Calculations on Hf(HCl)NCl* → HfNCl* + HCl* on Hf/N-terminated HfN(100) with harmonic transition-state theory on r2SCAN+rVV10//rev-vdW-DF2 (remark: the same calculation in rev-vdW-DF2 missed its lab check on barriers; freeing the products takes more than this barrier; a reactant or product has no intact minimum) yield a log10(k_1/s⁻¹), forward step, T = 200 °C of 9.5, a log10(k_1/s⁻¹), forward step, T = 300 °C of 10.1 and a log10(k_1/s⁻¹), forward step, T = 400 °C of 10.5.
With harmonic transition-state theory on optB88-vdW//rev-vdW-DF2, we obtain for SiH3SiHSiH3* → SiH3SiH* + SiH3* on Si/Ti-terminated Ti5Si3(0001) (remark: the same calculation in rev-vdW-DF2 missed its lab check on barriers; the program warned about an electronic state; the barrier may be far too high, as the top wasn't joined to the reactant; no saddle, as the path falls straight to the products) a log10(k_1/s⁻¹), forward step, T = 200 °C of 7.2, a log10(k_1/s⁻¹), forward step, T = 300 °C of 8.2, a log10(k_1/s⁻¹), forward step, T = 400 °C of 8.9 and a common logarithm of the rate constant of the back reaction in s⁻¹ per site, at 300 °C and unit coverages of -1.3.
With harmonic transition-state theory on RPBE//rev-vdW-DF2, we obtain for Rh(acac)(CO)2* → Rh(CO)2* + acac* on Rh(100) (acac: acetylacetonate) a log10(k_1/s⁻¹), forward step, T = 200 °C of 5.7, a log10(k_1/s⁻¹), forward step, T = 300 °C of 7.2, a log10(k_1/s⁻¹), forward step, T = 400 °C of 8.2, a common logarithm of the rate constant of the back reaction in s⁻¹ per site, at 300 °C and unit coverages of 5.3 and a log10 γ at 300 °C, γ = reaction probability per gas-surface collision of -1.1.
With harmonic transition-state theory on r2SCAN+rVV10//rev-vdW-DF2, we obtain for the reaction HCOOH* → HCO* + OH* on Mo(321) precovered with 1.8 acac per nm² (1.67 nm² cell, acac: acetylacetonate) (remark: the same calculation in rev-vdW-DF2 missed its lab check on clean surfaces' barriers; the layer has a lower arrangement that the search missed) a log10(k_1/s⁻¹), forward step, T = 200 °C of 9.9, a log10(k_1/s⁻¹), forward step, T = 300 °C of 10.4, a log10(k_1/s⁻¹), forward step, T = 400 °C of 10.8 and a common logarithm of the rate constant of the back reaction in s⁻¹ per site, at 300 °C and unit coverages of -7.5.